Computed values

crystal & theory & result \\
\hline
Rh3Sn/Rh(111) at −1% strain, 90 °C, 100 Pa & our DFT code (PBE) & E_exch with layer 2 (minimum) 0.89 eV; activation energy for OH + H 0.72 eV; log₁₀(t_clean/s) -0.76 \\
Cu₃Ga/Cu(111) under −1% strain at 150 °C and 10000 Pa & our DFT code (PBE) & E_exch with layer 2 (minimum) 0.35 eV; O + H activation energy E_a 0.96 eV; log₁₀(t_clean/s) 3.45 \\
Pt/Rh(111) at −2% strain, 250 °C, 10000 Pa & RPBE & E_exch with layer 2 (minimum) 0.46 eV; O + H activation energy E_a 0.78 eV; activation energy for OH + H 0.21 eV \\
Ru₃Pd/Ru(0001) at 150 °C and 100 Pa & our DFT code (PBE) & E_exch with layer 2 (minimum) 1.23 eV; O + H activation energy E_a 1.63 eV; activation energy for OH + H 1.28 eV; log₁₀(t_clean/s) 5.63 \\
Rh(111) at +2% strain, 135 °C, 100 Pa & VASP (RPBE) & E_exch with layer 2 (minimum) 0.00 eV; O + H activation energy E_a 1.27 eV; activation energy for OH + H 0.96 eV; log₁₀(t_clean/s) 2.06 \\
Os(0001) with a lattice strain of +2% (38 °C, 100 Pa) & our DFT code (PBE) & E_exch with layer 2 (minimum) 0.00 eV; activation energy for OH + H 0.86 eV \\
Cu/Ni(111), 250 °C, 200 Pa & VASP (RPBE) & E_exch with layer 2 (minimum) 0.26 eV; O + H activation energy E_a 1.07 eV; log₁₀(t_clean/s) 0.24 \\
Ru(0001) with a top layer of Os₃Re and a subsurface layer of Re (400 °C, 100 Pa) & RPBE & E_exch with layer 2 (minimum) 0.20 eV; activation energy for OH + H 0.93 eV \\